First-principles data

Calculations on the N(O) defect (site 2 of 7) in LaTa3O9 (space group C2/m) (on 1 of 18 sublattice sites) with HSE06@PBE yield a calculated width of the largest electronic gap close to E_F of 1.827 eV, a calculated energy gap between occupied and unoccupied states of 1.531 eV, a net μ_spin per cell of 1 μB and a max. atomic spin moment m_s of 0.240 μB. As measured, undoped LaTa3O9 (perovskite) has a band gap of 3.87 eV.